First-principles data

compound & space group & method & formation enthalpy [eV/atom] \\
\hline
MnZrO3 & R3c & r2SCAN+U & -3.06 \\